First-principles data

| Formula | System | Theory | Remark | Result |
|---|---|---|---|---|
| gaseous FeO2⁻ | sextet, anion of: iron dioxide | ωB97X-D3(BJ) | a ground state's spin is unsure | center–ligand internuclear distance R(Fe–O) 1.695 Å; θ(O–Fe–O) 157 degrees |
| gaseous FeO | name: iron monoxide | ωB97X-D3(BJ) | - | interatomic distance d(Fe-O) 1.597 Å |
| gaseous Fe(acac) | name: (acetylacetonato)iron | ωB97X-D3(BJ) | a ground state's spin is unsure | center–ligand internuclear distance R(Fe–O) 1.980 Å; θ(O–Fe–O) 89 degrees |
| gaseous Fe(acac)2⁺ | sextet, cation of: bis(acetylacetonato)iron | ωB97X-D3(BJ) | - | center–ligand internuclear distance R(Fe–O) 1.873 Å; smallest O–Fe–O bond angle 95 degrees; maximum O-Fe-O angle 117 degrees |
| gaseous FeOCl⁻ | quintet, anion of: chlorooxoiron | ωB97X-D3(BJ) | - | interatomic distance d(Fe-O) 1.663 Å; interatomic distance d(Fe-Cl) 2.278 Å; ∠Cl–Fe–O 180 degrees |
| gaseous Fe(dmap)2 | dmap: 1-dimethylamino-2-propoxo | PBE0-D3(BJ) | a ground state's spin is unsure | r(Fe-O) between the central atom and the ligand 1.872 Å; r(Fe-N) between the central atom and the ligand 2.219 Å; q_IAO of the central Fe 1.24 e; net Bader charge on the Fe center 1.32 e |
| gaseous Fe(OAc)2 | - | PBE0-D3(BJ) | - | r(Fe-O) between the central atom and the ligand 2.051 Å; q_IAO of the central Fe 1.36 e; net Bader charge on the Fe center 1.44 e |